Relaxed structures from a DFT study of interstitial H at the 1/2⟨111⟩ edge dislocation in W (Im-3m)

They can include metastable forms and reference structures, such as a clean host or a free molecule. Learned potentials proposed many of the starting structures, and made any amorphous part.

The defect in the dipole's cell (HW609), relaxed in PBEsol with the first 422 atoms held:
610
Lattice="39.8148 0 0 0.4843 31.2347 -2.5757 0 0 7.7272" pbc="T T T"
W 19.298 15.622 -1.289
W 0.711 15.689 -1.291
W 3.355 15.82 -1.294
W 16.659 15.759 -1.286
W 6.01 15.929 -1.294
W 14.012 15.882 -1.284
W 8.679 15.984 -1.291
W 11.351 15.967 -1.287
W 0.592 20.234 -1.29
W 3.272 20.339 -1.292
W 16.762 20.297 -1.286
W 5.967 20.417 -1.292
W 11.377 20.444 -1.288
W 14.076 20.389 -1.286
W 8.672 20.455 -1.29
W 3.152 24.807 -1.289
W 16.925 24.777 -1.291
W 5.909 24.88 -1.291
W 8.663 24.918 -1.29
W 11.415 24.911 -1.289
W 14.168 24.861 -1.289
W 19.92 29.047 -1.291
W 40.011 29.091 -1.287
W 3.028 29.21 -1.289
W 17.08 29.177 -1.29
W 5.849 29.31 -1.29
W 14.257 29.289 -1.29
W 8.653 29.368 -1.291
W 11.45 29.361 -1.29
W 5.374 9.097 -0.057
W 7.901 9.272 -0.063
W 0.574 0.068 -0.001
W 17.627 0.074 -0.002
W 3.426 0.197 -0.001
W 14.772 0.211 -0.003
W 6.273 0.311 -0.003
W 11.928 0.324 0
W 9.102 0.365 -0.002
W 26.237 4.12 -0.001
W 29.012 4.095 0
W 31.789 4.123 0.001
W 23.455 4.192 0
W 34.573 4.195 0
W 20.657 4.295 0.002
W 37.372 4.295 -0.003
W 0.37 4.408 -0.006
W 17.84 4.415 0.005
W 3.21 4.536 -0.01
W 14.991 4.553 0.006
W 6.105 4.687 -0.01
W 12.079 4.715 -0.001
W 9.093 4.819 0
W 23.569 8.638 -0.002
W 26.292 8.576 -0.002
W 29.019 8.553 -0.001
W 31.748 8.574 0.001
W 34.474 8.634 0.002
W 20.855 8.729 0.001
W 37.193 8.722 -0.002
W 18.154 8.838 0.008
W 39.901 8.827 -0.008
W 2.76 8.949 -0.023
W 15.489 8.968 0.026
W 10.375 9.293 0.041
W 23.664 13.137 -0.005
W 34.39 13.124 0.003
W 37.052 13.234 0.002
W 21.007 13.252 -0.003
W 18.364 13.384 -0.001
W 39.701 13.363 0
W 2.523 13.502 -0.004
W 15.731 13.528 0.002
W 5.157 13.643 -0.005
W 7.801 13.742 -0.004
W 13.098 13.666 0.002
W 10.452 13.753 0
W 18.472 17.949 0.001
W 39.592 17.923 -0.003
W 2.43 18.047 -0.005
W 5.097 18.148 -0.005
W 15.82 18.071 0.002
W 7.779 18.21 -0.003
W 10.468 18.217 0
W 13.151 18.166 0.002
W 2.308 22.552 -0.002
W 5.031 22.632 -0.004
W 15.933 22.578 -0.001
W 7.758 22.681 -0.003
W 10.486 22.687 -0.001
W 13.212 22.651 0
W 18.875 26.91 -0.005
W 2.158 26.983 0
W 16.072 27.02 -0.002
W 4.952 27.076 -0.002
W 7.733 27.134 -0.003
W 10.508 27.145 -0.002
W 13.285 27.104 -0.001
W 38.972 31.217 -0.001
W 12.895 9.13 0.063
W 7.845 6.914 1.249
W 22.458 2.027 1.288
W 36.509 2.071 1.286
W 19.623 2.152 1.289
W 39.346 2.193 1.285
W 2.385 2.325 1.284
W 16.77 2.29 1.288
W 13.895 2.44 1.286
W 5.261 2.468 1.286
W 8.141 2.579 1.282
W 11.014 2.568 1.288
W 28.098 6.325 1.287
W 30.85 6.332 1.288
W 22.591 6.436 1.289
W 25.346 6.362 1.287
W 33.605 6.383 1.288
W 19.829 6.534 1.292
W 36.365 6.465 1.286
W 17.058 6.646 1.3
W 39.13 6.564 1.281
W 2.091 6.674 1.271
W 4.908 6.789 1.259
W 14.248 6.765 1.31
W 11.331 6.902 1.325
W 25.418 10.831 1.284
W 28.12 10.79 1.286
W 30.826 10.796 1.288
W 33.528 10.847 1.29
W 22.728 10.913 1.284
W 36.219 10.936 1.29
W 20.054 11.022 1.287
W 38.894 11.047 1.287
W 17.401 11.149 1.293
W 1.731 11.175 1.279
W 4.355 11.326 1.27
W 14.775 11.3 1.302
W 6.958 11.479 1.267
W 9.565 11.543 1.288
W 12.173 11.461 1.306
W 20.178 15.576 1.285
W 38.766 15.598 1.287
W 1.592 15.734 1.284
W 17.539 15.714 1.289
W 14.896 15.844 1.292
W 4.239 15.86 1.281
W 12.24 15.945 1.29
W 6.899 15.955 1.283
W 9.57 15.986 1.287
W 1.483 20.271 1.284
W 17.653 20.261 1.288
W 4.169 20.369 1.283
W 6.868 20.435 1.285
W 12.278 20.431 1.289
W 14.973 20.361 1.29
W 9.574 20.457 1.287
W 1.309 24.746 1.289
W 17.845 24.745 1.283
W 4.072 24.835 1.286
W 15.086 24.836 1.286
W 6.828 24.898 1.285
W 9.58 24.921 1.286
W 12.332 24.899 1.287
W 1.141 29.131 1.288
W 18.025 29.135 1.285
W 3.97 29.246 1.286
W 6.786 29.336 1.285
W 12.383 29.343 1.285
W 15.196 29.255 1.286
W 9.586 29.374 1.285
W 3.644 8.994 2.544
W 6.228 9.16 2.504
W 8.746 9.3 2.54
W 18.579 0.028 2.575
W 1.525 0.112 2.575
W 4.377 0.238 2.574
W 15.724 0.166 2.573
W 7.218 0.338 2.571
W 12.874 0.291 2.574
W 10.042 0.362 2.574
W 27.163 4.106 2.575
W 29.937 4.099 2.576
W 32.716 4.143 2.576
W 24.384 4.164 2.575
W 35.505 4.226 2.575
W 21.591 4.258 2.577
W 38.308 4.331 2.572
W 1.313 4.449 2.568
W 18.781 4.373 2.579
W 15.946 4.505 2.583
W 4.167 4.583 2.566
W 7.089 4.737 2.574
W 13.058 4.661 2.581
W 10.076 4.81 2.566
W 24.476 8.614 2.573
W 27.2 8.563 2.574
W 29.928 8.555 2.576
W 32.656 8.59 2.577
W 21.758 8.696 2.575
W 35.381 8.661 2.577
W 19.052 8.8 2.581
W 38.098 8.755 2.572
W 0.982 8.865 2.564
W 16.375 8.921 2.593
W 13.754 9.07 2.625
W 11.222 9.255 2.642
W 24.554 13.105 2.571
W 21.891 13.211 2.572
W 35.28 13.158 2.579
W 19.244 13.339 2.574
W 37.936 13.276 2.577
W 0.766 13.408 2.574
W 16.608 13.479 2.577
W 3.401 13.55 2.571
W 13.976 13.623 2.578
W 6.037 13.683 2.571
W 11.336 13.732 2.577
W 8.685 13.758 2.573
W 19.353 17.905 2.576
W 0.66 17.966 2.572
W 16.705 18.033 2.577
W 3.317 18.084 2.57
W 14.043 18.138 2.578
W 5.99 18.174 2.571
W 8.675 18.219 2.573
W 11.364 18.205 2.576
W 16.838 22.548 2.574
W 3.215 22.581 2.572
W 14.12 22.63 2.576
W 5.939 22.653 2.572
W 8.667 22.688 2.573
W 11.395 22.68 2.575
W 40.102 26.911 2.577
W 3.09 27.016 2.574
W 17.005 26.986 2.572
W 5.88 27.1 2.573
W 8.658 27.144 2.573
W 11.433 27.137 2.574
W 14.212 27.08 2.574
W 20.015 31.216 2.575
W 3.022 6.712 3.841
W 5.87 6.835 3.829
W 5.223 11.382 3.842
W 7.826 11.514 3.846
W 23.399 1.989 3.863
W 34.625 1.996 3.863
W 20.57 2.109 3.864
W 37.454 2.111 3.861
W 0.48 2.236 3.86
W 17.724 2.243 3.864
W 3.342 2.372 3.86
W 14.856 2.39 3.862
W 6.223 2.512 3.862
W 11.973 2.532 3.86
W 9.099 2.584 3.859
W 26.263 6.345 3.862
W 29.015 6.322 3.863
W 31.768 6.345 3.864
W 23.51 6.408 3.863
W 34.524 6.407 3.863
W 20.75 6.499 3.866
W 37.286 6.497 3.86
W 0.238 6.599 3.854
W 17.984 6.607 3.872
W 15.193 6.724 3.884
W 8.96 6.919 3.85
W 12.319 6.864 3.899
W 26.318 10.813 3.861
W 29.022 10.786 3.862
W 31.728 10.808 3.864
W 23.624 10.882 3.859
W 34.427 10.874 3.866
W 20.943 10.983 3.861
W 37.113 10.971 3.865
W 18.283 11.105 3.866
W 39.78 11.088 3.86
W 2.609 11.222 3.852
W 15.648 11.246 3.874
W 13.041 11.413 3.883
W 10.437 11.53 3.874
W 21.058 15.53 3.86
W 37.005 15.508 3.865
W 39.646 15.643 3.862
W 18.419 15.668 3.863
W 2.473 15.778 3.858
W 15.778 15.802 3.867
W 5.124 15.897 3.857
W 13.127 15.916 3.867
W 7.788 15.974 3.86
W 10.46 15.981 3.864
W 18.542 20.222 3.863
W 2.377 20.306 3.859
W 15.868 20.331 3.865
W 5.068 20.395 3.859
W 7.77 20.447 3.861
W 13.178 20.412 3.865
W 10.476 20.453 3.863
W 2.231 24.778 3.863
W 16.005 24.808 3.861
W 4.99 24.859 3.861
W 7.746 24.911 3.861
W 10.498 24.919 3.862
W 13.25 24.882 3.862
W 39.063 29.049 3.864
W 18.971 29.092 3.86
W 2.086 29.171 3.863
W 16.137 29.217 3.861
W 4.91 29.28 3.861
W 13.319 29.319 3.861
W 7.72 29.356 3.861
W 10.518 29.371 3.861
W 16.676 0.12 5.149
W 5.325 0.277 5.149
W 13.822 0.253 5.149
W 8.161 0.356 5.148
W 36.438 4.259 5.149
W 39.246 4.369 5.146
W 2.259 4.491 5.142
W 5.133 4.634 5.141
W 11.078 4.768 5.137
W 25.384 8.593 5.149
W 39.001 8.79 5.146
W 1.873 8.905 5.135
W 4.513 9.043 5.108
W 7.064 9.223 5.073
W 25.445 13.078 5.147
W 22.777 13.173 5.147
W 20.125 13.295 5.148
W 1.645 13.455 5.149
W 4.278 13.598 5.146
W 6.918 13.717 5.147
W 1.544 18.008 5.147
W 4.206 18.118 5.146
W 6.884 18.195 5.147
W 17.742 22.515 5.148
W 4.122 22.608 5.147
W 6.848 22.669 5.148
W 17.939 26.949 5.147
W 6.806 27.119 5.148
W 9.583 27.148 5.149
W 15.141 27.052 5.149
W 39.438 0.025 5.15
W 2.475 0.155 5.151
W 10.984 0.347 5.151
W 25.311 4.14 5.151
W 28.088 4.098 5.151
W 30.863 4.108 5.152
W 22.524 4.224 5.152
W 33.644 4.167 5.151
W 19.72 4.334 5.154
W 16.896 4.459 5.158
W 14.028 4.606 5.156
W 8.095 4.783 5.159
W 28.11 8.556 5.15
W 30.838 8.562 5.152
W 33.565 8.611 5.153
W 22.663 8.666 5.15
W 36.287 8.69 5.151
W 19.952 8.763 5.154
W 17.263 8.878 5.163
W 14.616 9.017 5.187
W 12.057 9.2 5.225
W 9.556 9.3 5.156
W 33.499 13.094 5.154
W 36.167 13.195 5.154
W 38.819 13.319 5.152
W 17.486 13.431 5.151
W 14.854 13.577 5.154
W 12.218 13.703 5.154
W 9.568 13.762 5.15
W 17.589 17.992 5.153
W 14.932 18.106 5.154
W 9.572 18.221 5.15
W 12.259 18.189 5.153
W 1.403 22.52 5.151
W 15.027 22.606 5.151
W 9.577 22.69 5.15
W 12.304 22.668 5.151
W 1.223 26.947 5.152
W 4.022 27.047 5.15
W 12.358 27.123 5.15
W 20.968 31.17 5.151
W 38.021 31.173 5.15
W 35.567 2.032 6.438
W 21.515 2.067 6.44
W 18.675 2.197 6.44
W 38.399 2.151 6.436
W 1.431 2.28 6.436
W 15.814 2.339 6.439
W 4.301 2.42 6.437
W 12.933 2.49 6.436
W 7.182 2.55 6.436
W 10.057 2.582 6.439
W 27.181 6.332 6.438
W 29.933 6.325 6.439
W 24.428 6.383 6.439
W 32.686 6.362 6.44
W 35.444 6.435 6.438
W 21.671 6.467 6.441
W 38.208 6.53 6.435
W 1.163 6.636 6.426
W 18.907 6.569 6.446
W 3.961 6.749 6.413
W 6.849 6.882 6.393
W 27.219 10.799 6.437
W 29.924 10.788 6.439
W 32.629 10.825 6.441
W 21.835 10.947 6.436
W 24.52 10.855 6.435
W 35.324 10.903 6.442
W 38.005 11.008 6.439
W 0.849 11.131 6.433
W 19.167 11.063 6.44
W 16.523 11.196 6.447
W 3.483 11.273 6.424
W 6.089 11.435 6.417
W 8.694 11.537 6.429
W 21.938 15.485 6.435
W 37.886 15.553 6.44
W 16.128 6.685 6.456
W 13.293 6.811 6.466
W 10.273 6.922 6.451
W 13.906 11.357 6.457
W 11.304 11.501 6.455
W 27.288 19.736 -1.303
W 29.903 19.698 -1.277
W 32.507 19.809 -1.272
W 24.686 19.885 -1.305
W 22.071 20.047 -1.296
W 35.114 19.97 -1.277
W 37.748 20.111 -1.285
W 19.428 20.181 -1.29
W 28.235 24.31 -1.268
W 25.287 24.435 -1.311
W 34.646 24.494 -1.269
W 22.463 24.56 -1.305
W 37.438 24.606 -1.278
W 0.389 24.712 -1.285
W 19.687 24.674 -1.296
W 28.541 28.655 -1.29
W 31.415 28.692 -1.288
W 25.662 28.755 -1.285
W 34.299 28.827 -1.289
W 22.78 28.907 -1.289
W 37.166 28.964 -1.287
W 31.795 24.358 -1.239
W 26.534 22.04 -0.068
W 29.024 13.021 -0.001
W 31.712 13.047 0.002
W 26.337 13.054 -0.004
W 26.376 17.535 -0.003
W 29.028 17.478 -0.001
W 31.68 17.524 0.003
W 34.318 17.645 0.002
W 23.741 17.666 -0.004
W 21.11 17.812 -0.001
W 36.952 17.787 0
W 29.034 21.93 0.003
W 23.976 22.227 -0.033
W 34.084 22.2 0.035
W 36.726 22.337 0.012
W 21.331 22.366 -0.012
W 18.643 22.48 -0.004
W 39.411 22.451 0.003
W 27.512 26.478 0.024
W 30.505 26.452 -0.017
W 24.561 26.642 -0.005
W 33.474 26.616 0.007
W 21.697 26.786 -0.007
W 36.342 26.753 0.007
W 39.166 26.873 0.003
W 27.612 30.895 -0.002
W 30.434 30.884 0.002
W 24.774 30.991 0.001
W 33.271 30.968 -0.001
W 21.919 31.124 0.001
W 36.121 31.089 -0.002
W 31.53 22.023 0.065
W 25.277 1.925 1.288
W 28.078 1.871 1.288
W 30.874 1.887 1.288
W 33.684 1.963 1.288
W 25.469 15.326 1.282
W 28.136 15.26 1.286
W 30.808 15.268 1.289
W 33.473 15.345 1.292
W 22.818 15.441 1.283
W 36.123 15.464 1.29
W 28.156 19.707 1.277
W 30.771 19.726 1.302
W 25.553 19.828 1.269
W 33.373 19.863 1.305
W 22.946 19.996 1.277
W 35.989 20.02 1.296
W 20.312 20.138 1.284
W 38.632 20.153 1.289
W 29.681 24.309 1.301
W 26.259 24.378 1.254
W 32.746 24.41 1.313
W 23.397 24.52 1.269
W 35.581 24.532 1.305
W 20.609 24.637 1.278
W 38.361 24.643 1.295
W 26.623 28.712 1.292
W 29.497 28.653 1.291
W 32.376 28.734 1.284
W 23.738 28.857 1.288
W 35.258 28.875 1.288
W 20.87 29.002 1.286
W 38.117 29.008 1.289
W 27.371 21.987 2.517
W 24.839 22.171 2.53
W 27.232 13.037 2.573
W 29.921 13.023 2.576
W 32.607 13.068 2.578
W 27.259 17.507 2.572
W 29.912 17.482 2.576
W 24.618 17.618 2.572
W 32.561 17.559 2.577
W 35.196 17.692 2.578
W 21.988 17.764 2.573
W 37.831 17.833 2.575
W 29.849 21.928 2.596
W 32.368 22.082 2.636
W 34.955 22.249 2.601
W 22.218 22.322 2.559
W 19.543 22.443 2.57
W 37.616 22.376 2.584
W 0.5 22.486 2.577
W 28.526 26.418 2.588
W 31.523 26.517 2.566
W 25.531 26.588 2.568
W 22.647 26.741 2.568
W 34.438 26.665 2.582
W 37.287 26.795 2.581
W 19.813 26.871 2.57
W 28.554 30.878 2.576
W 31.377 30.904 2.578
W 25.721 30.952 2.576
W 34.219 31.006 2.574
W 22.871 31.079 2.577
W 37.071 31.131 2.574
W 26.419 19.776 3.845
W 27.211 24.334 3.821
W 24.34 24.479 3.843
W 26.213 1.9 3.864
W 29.009 1.868 3.864
W 31.809 1.907 3.864
W 26.356 15.296 3.859
W 29.027 15.254 3.862
W 31.698 15.287 3.866
W 23.7 15.399 3.858
W 34.358 15.382 3.868
W 29.029 19.688 3.859
W 31.639 19.764 3.882
W 23.818 19.943 3.85
W 34.243 19.918 3.877
W 21.193 20.094 3.858
W 36.867 20.067 3.869
W 39.518 20.194 3.862
W 30.85 24.328 3.872
W 33.706 24.457 3.884
W 21.534 24.599 3.85
W 36.512 24.57 3.877
W 18.766 24.71 3.858
W 39.282 24.678 3.868
W 27.582 28.67 3.862
W 30.455 28.659 3.868
W 24.7 28.805 3.865
W 33.338 28.78 3.863
W 36.213 28.92 3.864
W 21.824 28.955 3.862
H 29.389 23.475 5.001
W 28.128 13.026 5.149
W 28.143 17.486 5.15
W 25.497 17.574 5.148
W 22.864 17.715 5.148
W 38.711 17.878 5.15
W 28.204 21.916 5.112
W 25.691 22.111 5.095
W 23.101 22.276 5.127
W 20.439 22.405 5.143
W 29.506 26.416 5.149
W 23.6 26.694 5.144
W 20.754 26.83 5.145
W 26.669 30.918 5.15
W 35.17 31.047 5.149
W 30.817 13.032 5.153
W 30.797 17.499 5.153
W 33.44 17.6 5.154
W 36.074 17.74 5.153
W 20.232 17.859 5.151
W 30.695 21.965 5.207
W 33.226 22.146 5.199
W 35.839 22.294 5.169
W 38.512 22.414 5.157
W 26.51 26.529 5.154
W 32.504 26.564 5.16
W 35.392 26.71 5.159
W 38.228 26.835 5.156
W 29.494 30.874 5.152
W 32.322 30.931 5.153
W 23.823 31.034 5.153
W 27.146 1.882 6.44
W 29.942 1.874 6.44
W 32.746 1.933 6.439
W 24.339 1.955 6.439
W 27.245 15.274 6.436
W 29.917 15.257 6.44
W 32.586 15.313 6.443
W 24.583 15.36 6.433
W 35.241 15.422 6.443
